Simulation summary

[DFT (r2SCAN)] Na3PaTi2S6 (#12): electron effective mass m_n* (density of states) = 6.4 m_0, 300 K effective density of conduction-band states N_C = 4.1e+20 per cm³, energy of the next same-spin conduction band above the lowest conduction band = 0.06 eV, effective mass of a hole (m*_h) = 5.5 m_0, hole DOS effective mass = 7.2 m_0, 300 K effective density of valence-band states N_V = 4.9e+20 per cm³
[r2SCAN+U] Sr3Fe2IrO9 (#164): electron effective mass m_n* (density of states) = 3.0 m_0, 300 K effective density of conduction-band states N_C = 1.3e+20 per cm³, energy of the next same-spin conduction band above the lowest conduction band = 0.12 eV, effective mass of a hole (m*_h) = 5.6 m_0, hole DOS effective mass = 11 m_0, 300 K effective density of valence-band states N_V = 9.1e+20 per cm³
[DFT (r2SCAN)] potassium tetracyanoplatinate(II) (#56): electron effective mass m_n* (density of states) = 1.7 m_0, 300 K effective density of conduction-band states N_C = 5.3e+19 per cm³, energy of the next conduction band above the lowest one = 0.00 eV, effective mass of a hole (m*_h) = 0.85 m_0, hole DOS effective mass = 6.0 m_0, 300 K effective density of valence-band states N_V = 3.7e+20 per cm³
[r2SCAN+rVV10] Li2ZnAt4 (#121): electron effective mass m_n* (density of states) = 0.26 m_0, 300 K effective density of conduction-band states N_C = 3.4e+18 per cm³, energy of the next conduction band above the lowest one = 1.32 eV, effective mass of a hole (m*_h) = 1.3 m_0, hole DOS effective mass = 2.7 m_0, 300 K effective density of valence-band states N_V = 1.1e+20 per cm³
[DFT (r2SCAN)] Al2S3 (Cc): electron effective mass m_n* (density of states) = 1.9 m_0, 300 K effective density of conduction-band states N_C = 6.5e+19 per cm³, energy of the next conduction band above the lowest one = 0.30 eV, effective mass of a hole (m*_h) = 1.8 m_0, hole DOS effective mass = 3.9 m_0, 300 K effective density of valence-band states N_V = 1.9e+20 per cm³
[DFT (r2SCAN)] Cu2HfTe2S (#12): electron effective mass m_n* (density of states) = 1.4 m_0, 300 K effective density of conduction-band states N_C = 4.1e+19 per cm³, energy of the next conduction band above the lowest one = 0.37 eV, effective mass of a hole (m*_h) = 0.36 m_0, hole DOS effective mass = 0.68 m_0, 300 K effective density of valence-band states N_V = 1.4e+19 per cm³
[DFT (r2SCAN)] calcium hexafluorotitanate (#225): electron effective mass m_n* (density of states) = 24 m_0, 300 K effective density of conduction-band states N_C = 3e+21 per cm³, energy of the next conduction band above the lowest one = 0.00 eV, effective mass of a hole (m*_h) = 5.9 m_0, hole DOS effective mass = 22 m_0, 300 K effective density of valence-band states N_V = 2.5e+21 per cm³
[r2SCAN+rVV10] Tl3SmBi2Se6 (#12): electron effective mass m_n* (density of states) = 0.26 m_0, 300 K effective density of conduction-band states N_C = 3.3e+18 per cm³, energy of the next conduction band above the lowest one = 0.77 eV, effective mass of a hole (m*_h) = 0.84 m_0, hole DOS effective mass = 1.0 m_0, 300 K effective density of valence-band states N_V = 2.6e+19 per cm³
[r2SCAN+rVV10] C14H17F2NO4 (P-1): electron effective mass m_n* (density of states) = 12 m_0, 300 K effective density of conduction-band states N_C = 1.1e+21 per cm³, energy of the next conduction band above the lowest one = 0.12 eV, effective mass of a hole (m*_h) = 44 m_0, hole DOS effective mass = 17 m_0, 300 K effective density of valence-band states N_V = 1.8e+21 per cm³
[DFT (r2SCAN)] BaCa2MoN4 (Pbca): electron effective mass m_n* (density of states) = 3.3 m_0, 300 K effective density of conduction-band states N_C = 1.5e+20 per cm³, energy of the next conduction band above the lowest one = 0.00 eV, effective mass of a hole (m*_h) = 6.6 m_0, hole DOS effective mass = 11 m_0, 300 K effective density of valence-band states N_V = 9.4e+20 per cm³
[r2SCAN+rVV10] YCl3 (P-31c): electron effective mass m_n* (density of states) = 6.6 m_0, 300 K effective density of conduction-band states N_C = 4.2e+20 per cm³, energy of the next conduction band above the lowest one = 0.00 eV, effective mass of a hole (m*_h) = 1.9 m_0, hole DOS effective mass = 2.8 m_0, 300 K effective density of valence-band states N_V = 1.1e+20 per cm³
[DFT (r2SCAN)] PbMnPaO6 (C2): electron effective mass m_n* (density of states) = 1.5 m_0, 300 K effective density of conduction-band states N_C = 4.7e+19 per cm³, energy of the next same-spin conduction band above the lowest conduction band = 0.21 eV, effective mass of a hole (m*_h) = 7.5 m_0, hole DOS effective mass = 8.6 m_0, 300 K effective density of valence-band states N_V = 6.4e+20 per cm³
[r2SCAN+rVV10] Cs3RbK4Br8 (#166): electron effective mass m_n* (density of states) = 0.38 m_0, 300 K effective density of conduction-band states N_C = 6e+18 per cm³, energy of the next conduction band above the lowest one = 0.62 eV, effective mass of a hole (m*_h) = 3.8 m_0, hole DOS effective mass = 5.0 m_0, 300 K effective density of valence-band states N_V = 2.8e+20 per cm³
[DFT (r2SCAN)] Sr3MoO6 (#12): electron effective mass m_n* (density of states) = 1.3 m_0, 300 K effective density of conduction-band states N_C = 3.9e+19 per cm³, energy of the next conduction band above the lowest one = 0.55 eV, effective mass of a hole (m*_h) = 2.9 m_0, hole DOS effective mass = 2.9 m_0, 300 K effective density of valence-band states N_V = 1.2e+20 per cm³
[DFT (r2SCAN)] 8-manganese tetraphosphide: electron effective mass m_n* (density of states) = 1.5 m_0, 300 K effective density of conduction-band states N_C = 4.8e+19 per cm³, energy of the next conduction band above the lowest one = 0.03 eV, effective mass of a hole (m*_h) = 2.2 m_0, hole DOS effective mass = 3.0 m_0, 300 K effective density of valence-band states N_V = 1.3e+20 per cm³
[DFT (r2SCAN)] Pb2Ge(SeO3)4 (#14): electron effective mass m_n* (density of states) = 1.2 m_0, 300 K effective density of conduction-band states N_C = 3.2e+19 per cm³, energy of the next conduction band above the lowest one = 0.28 eV, effective mass of a hole (m*_h) = 3.3 m_0, hole DOS effective mass = 5.0 m_0, 300 K effective density of valence-band states N_V = 2.8e+20 per cm³
[DFT (r2SCAN)] LaCeS2F2 (#99): electron effective mass m_n* (density of states) = 0.34 m_0, 300 K effective density of conduction-band states N_C = 4.9e+18 per cm³, energy of the next same-spin conduction band above the lowest conduction band = 0.43 eV, spin splitting between the conduction band edges = 0.11 eV, effective mass of a hole (m*_h) = 6.2 m_0, hole DOS effective mass = 4.8 m_0
[r2SCAN+U+rVV10] Cs2WBr2Cl4 (#139): electron effective mass m_n* (density of states) = 3.8 m_0, 300 K effective density of conduction-band states N_C = 1.9e+20 per cm³, energy of the next same-spin conduction band above the lowest conduction band = 0.96 eV, effective mass of a hole (m*_h) = 6.3 m_0, hole DOS effective mass = 7.4 m_0, 300 K effective density of valence-band states N_V = 5.1e+20 per cm³
[DFT (r2SCAN)] Be2SnGeP4 (#82): electron effective mass m_n* (density of states) = 0.68 m_0, 300 K effective density of conduction-band states N_C = 1.4e+19 per cm³, energy of the next conduction band above the lowest one = 0.01 eV, effective mass of a hole (m*_h) = 0.35 m_0, hole DOS effective mass = 0.84 m_0, 300 K effective density of valence-band states N_V = 1.9e+19 per cm³
[r2SCAN+rVV10] Na3AgNp2Te6 (#12): electron effective mass m_n* (density of states) = 12 m_0, 300 K effective density of conduction-band states N_C = 1.1e+21 per cm³, energy of the next same-spin conduction band above the lowest conduction band = 0.01 eV, effective mass of a hole (m*_h) = 3.8 m_0, hole DOS effective mass = 8.3 m_0, 300 K effective density of valence-band states N_V = 6e+20 per cm³
[r2SCAN+rVV10] Cs6O2Te (#157): electron effective mass m_n* (density of states) = 0.36 m_0, 300 K effective density of conduction-band states N_C = 5.5e+18 per cm³, energy of the next conduction band above the lowest one = 0.93 eV, effective mass of a hole (m*_h) = 5.8 m_0, hole DOS effective mass = 13 m_0, 300 K effective density of valence-band states N_V = 1.1e+21 per cm³
[r2SCAN+rVV10] C3H10BaNO9P3 (#2): electron effective mass m_n* (density of states) = 2.1 m_0, 300 K effective density of conduction-band states N_C = 7.6e+19 per cm³, energy of the next conduction band above the lowest one = 0.23 eV, effective mass of a hole (m*_h) = 22 m_0, hole DOS effective mass = 14 m_0, 300 K effective density of valence-band states N_V = 1.3e+21 per cm³
[r2SCAN+rVV10] C13H13F2NO5 (#2): electron effective mass m_n* (density of states) = 6.5 m_0, 300 K effective density of conduction-band states N_C = 4.1e+20 per cm³, energy of the next conduction band above the lowest one = 0.10 eV, effective mass of a hole (m*_h) = 13 m_0, hole DOS effective mass = 10 m_0, 300 K effective density of valence-band states N_V = 7.9e+20 per cm³
[r2SCAN+rVV10] Rb3CeY3Se8 (R-3m): electron effective mass m_n* (density of states) = 29 m_0, 300 K effective density of conduction-band states N_C = 3.8e+21 per cm³, energy of the next conduction band above the lowest one = 0.18 eV, effective mass of a hole (m*_h) = 1.1 m_0, hole DOS effective mass = 2.5 m_0, 300 K effective density of valence-band states N_V = 9.7e+19 per cm³